interstitial molecular H2 in amorphous gallium zinc oxide (Ga:Zn = 1:5), averaged over sites neighbouring voids by DD-PBE0 + transition-state theory with r2SCAN prefactors (remark: a learned potential made the glass; not checked against measurements) → common logarithm of the H2 jump rate over the lowest barrier, per second, 100 °C, charge state 0 1.0, common logarithm of the H2 jump rate over the lowest barrier, per second, 250 °C, charge state 0 4.3, common logarithm of the H2 jump rate over the lowest barrier, per second, 400 °C, charge state 0 6.0
the reaction CH2CHOH* → CH2COH* + H* on Ir(111) by rev-vdW-DF2 → C-H bond length in the transition state (breaking bond) 1.19 Å, imaginary frequency of the transition state (magnitude, rigid slab) 85 cm⁻¹, Bader charge on the adsorbate in the transition state (net) -0.08 e, ZPVE correction to the forward barrier height -0.08 eV